Computed values

| Compound | System | Theory | Remark | Result |
|---|---|---|---|---|
| polar orthorhombic (Pca21) Hf0.5Zr0.5O2 with Mg on 6.25% of the cation sites and Ta on 12.5% of the cation sites | stress-free, one quasi-random Hf13Zr13Ta4Mg2O64 cell, lowest unconstrained path found for polarization reversal in 32 formula units | r2SCAN | not checked against measurements | ferroelectric switching barrier 40.4 meV per formula unit |
| ZrO2:(Y,Mo) in the polar Pca2₁ phase, on 6.25% and 3.12% of cation sites respectively | stress-free, one quasi-random Zr29Y2MoO64 cell, uniform polarization reversal with oxygen crossing the cation planes, through Pbcm | LDA | not checked against measurements | ferroelectric switching barrier 127.4 meV per formula unit; E_reversed − E_initial (dopants fixed in place) 1.0 meV per formula unit; Ps = ΔP/2 along the c axis 66.3 μC/cm2 |
| vacancy-compensated Al-doped Pca2₁ Hf0.25Zr0.75O2, Al on 6.25% of cation sites and vacancies on 1.56% of O sites | stress-free, one quasi-random Zr23Hf7Al2O63 cell, uniform polarization reversal with the polar and spacer layers swapping roles | LDA | not checked against measurements | ferroelectric switching barrier 33.2 meV per formula unit; E_reversed − E_initial (dopants fixed in place) 28.3 meV per formula unit; Ps = ΔP/2 along the c axis 43.5 μC/cm2 |
| Hf0.5Zr0.5O2:(Al,W) in the polar Pca2₁ phase, on 6.25% and 3.12% of cation sites respectively | stress-free, one quasi-random Zr15Hf14Al2WO64 cell, uniform polarization reversal with the polar and spacer layers swapping roles | r2SCAN | not checked against measurements; another path to the same state is lower | ferroelectric switching barrier 27.0 meV per formula unit |
| polar orthorhombic (Pca21) Hf0.5Zr0.5O2 with Sr on 6.25% of the cation sites and Ta on 12.5% of the cation sites | stress-free, one quasi-random Hf13Zr13Ta4Sr2O64 cell, lowest unconstrained path found for polarization reversal in 32 formula units | r²SCAN+rVV10 | not checked against measurements | ferroelectric switching barrier 27.2 meV per formula unit |
| AlN (wurtzite), Y content 33.3% of cation sites | (0001) film at +3% biaxial strain, one quasi-random Al32Y16N48 cell, lowest unconstrained path found for polarization reversal in 48 formula units | PBEsol | not checked against measurements | ferroelectric switching barrier 29.3 meV per formula unit |
| Hf0.5Zr0.5O2:(Y,W) in the polar Pca2₁ phase, on 12.5% and 6.25% of cation sites respectively | stress-free, one quasi-random Hf13Zr13Y4W2O64 cell, uniform polarization reversal through the tetragonal structure | PBEsol | not checked against measurements | ferroelectric switching barrier 28.1 meV per formula unit; E_reversed − E_initial (dopants fixed in place) 1.6 meV per formula unit; Ps = ΔP/2 along the c axis 49.8 μC/cm2 |
| Hf0.5Zr0.5O2:(La,Ta) in the polar Pca2₁ phase, on 6.25% and 6.25% of cation sites respectively | (001) film at -2% biaxial strain, one quasi-random Hf14Zr14La2Ta2O64 cell, uniform polarization reversal with the polar and spacer layers swapping roles | HSE06 on r²SCAN+rVV10 geometries | not checked against measurements | ferroelectric switching barrier 43.4 meV per formula unit |
| polar orthorhombic (Pca21) ZrO2 with La on 12.5% of the cation sites and W on 6.25% of the cation sites | stress-free, one quasi-random Zr26La4W2O64 cell, uniform polarization reversal with oxygen crossing the cation planes, through Pbcm | LDA | not checked against measurements | ferroelectric switching barrier 138.8 meV per formula unit; E_reversed − E_initial (dopants fixed in place) -2.9 meV per formula unit; Ps = ΔP/2 along the c axis 74.3 μC/cm2 |
| polar orthorhombic (Pca21) HfO2 with In on 6.25% of the cation sites and compensating vacancies on 1.56% of the O sites | (001) film at 0% biaxial strain, one quasi-random Hf30In2O63 cell, lowest unconstrained path found for polarization reversal in 32 formula units | PBEsol | not checked against measurements; the path passes a structure below both polar states | ferroelectric switching barrier 36.2 meV per formula unit |
| BeO (wurtzite), Zn content 25% of cation sites | stress-free, one quasi-random Be36Zn12O48 cell, uniform polarization reversal through the layered hexagonal structure | LDA | not checked against measurements | ferroelectric switching barrier 290.6 meV per formula unit; E_reversed − E_initial (dopants fixed in place) 2.1 meV per formula unit |
| vacancy-compensated Sr-doped Pca2₁ Hf0.5Zr0.5O2, Sr on 6.25% of cation sites and vacancies on 3.12% of O sites | (111) film at +2% biaxial strain, one quasi-random Hf15Zr15Sr2O62 cell, uniform polarization reversal with the polar and spacer layers swapping roles | r²SCAN+rVV10 | not checked against measurements | ferroelectric switching barrier 35.8 meV per formula unit; E_reversed − E_initial (dopants fixed in place) 32.7 meV per formula unit; Ps = ΔP/2 along the c axis 34.5 μC/cm2; out-of-plane spontaneous polarisation 19.5 μC/cm2 |
| charge-compensated Al/Ti co-doped polar orthorhombic Hf0.5Zr0.5O2 (Pca2_1) with Al on 6.25% and Ti on 3.12% of cation sites and vacancies on 1.56% of O sites | stress-free, one quasi-random Zr15Hf14Al2TiO63 cell, lowest unconstrained path found for polarization reversal in 32 formula units | r²SCAN+rVV10 | not checked against measurements | ferroelectric switching barrier 24.4 meV per formula unit |
| (Na, Ga)-codoped w-ZnO with Na on 8.33% and Ga on 8.33% of cation sites | stress-free, one quasi-random Zn40Na4Ga4O48 cell, lowest unconstrained path found for polarization reversal in 48 formula units | r2SCAN | not checked against measurements | ferroelectric switching barrier 49.3 meV per formula unit |
| ZrO2:(Zn,Mo) in the polar Pca2₁ phase, on 6.25% and 6.25% of cation sites respectively | stress-free, one quasi-random Zr28Zn2Mo2O64 cell, uniform polarization reversal with the polar and spacer layers swapping roles | r²SCAN+rVV10 | not checked against measurements | ferroelectric switching barrier 24.3 meV per formula unit; E_reversed − E_initial (dopants fixed in place) 11.5 meV per formula unit; Ps = ΔP/2 along the c axis 46.2 μC/cm2 |
| ZnO (wurtzite), Be content 8.33% of cation sites | (0001) film at -2% biaxial strain, one quasi-random Zn44Be4O48 cell, lowest unconstrained path found for polarization reversal in 48 formula units | PBEsol | not checked against measurements | ferroelectric switching barrier 62.4 meV per formula unit |
| Pca2₁ Hf0.5Zr0.5O2 | (011) film at -2% biaxial strain, one quasi-random Hf16Zr16O64 cell, lowest unconstrained path found for polarization reversal in 32 formula units | LDA | not checked against measurements; the path passes a structure below both polar states | ferroelectric switching barrier 22.8 meV per formula unit |
| ZrO2:(La,Ta) in the polar Pca2₁ phase, on 6.25% and 6.25% of cation sites respectively | (001) film at +2% biaxial strain, one quasi-random Zr28La2Ta2O64 cell, uniform polarization reversal through the tetragonal structure | PBEsol | not checked against measurements; probably an upper bound; the tetragonal structure is distorted | ferroelectric switching barrier 14.9 meV per formula unit |
| vacancy-compensated Be-doped Pca2₁ Hf0.5Zr0.5O2, Be on 3.12% of cation sites and vacancies on 1.56% of O sites | (111) film at 0% biaxial strain, one quasi-random Zr16Hf15BeO63 cell, uniform polarization reversal with oxygen crossing the cation planes, through Pbcm | r²SCAN+rVV10 | not checked against measurements | ferroelectric switching barrier 146.0 meV per formula unit; E_reversed − E_initial (dopants fixed in place) 0.9 meV per formula unit; Ps = ΔP/2 along the c axis 71.3 μC/cm2; out-of-plane spontaneous polarisation 41.5 μC/cm2 |
| ZnO (wurtzite), Ca content 16.7% of cation sites | stress-free, one quasi-random Zn40Ca8O48 cell, uniform polarization reversal through the layered hexagonal structure | r²SCAN+rVV10 | not checked against measurements | ferroelectric switching barrier 81.7 meV per formula unit; E_reversed − E_initial (dopants fixed in place) 0.7 meV per formula unit; Ps = ΔP/2 along the c axis 75.7 μC/cm2 |
| ZrO2:(Mg,Ta) in the polar Pca2₁ phase, on 3.12% and 6.25% of cation sites respectively | stress-free, one quasi-random Zr29Ta2MgO64 cell, uniform polarization reversal through the tetragonal structure | LDA | not checked against measurements | ferroelectric switching barrier 37.2 meV per formula unit; E_reversed − E_initial (dopants fixed in place) -0.8 meV per formula unit; Ps = ΔP/2 along the c axis 56.5 μC/cm2 |
| polar orthorhombic (Pca21) HfO2 with Be on 3.12% of the cation sites and compensating vacancies on 1.56% of the O sites | (001) film at -2% biaxial strain, one quasi-random Hf31BeO63 cell, uniform polarization reversal with the polar and spacer layers swapping roles | r2SCAN | not checked against measurements | ferroelectric switching barrier 64.3 meV per formula unit; E_reversed − E_initial (dopants fixed in place) -9.8 meV per formula unit; Ps = ΔP/2 along the c axis 51.5 μC/cm2 |
| polar orthorhombic ZrO2 (space group Pca2_1) with 3.12% of the cations replaced by Al and 1.56% of the anions replaced by H | stress-free, one quasi-random Zr31AlO63H cell, uniform polarization reversal with the polar and spacer layers swapping roles | PBEsol | not checked against measurements | ferroelectric switching barrier 39.7 meV per formula unit; E_reversed − E_initial (dopants fixed in place) 15.0 meV per formula unit; Ps = ΔP/2 along the c axis 51.3 μC/cm2 |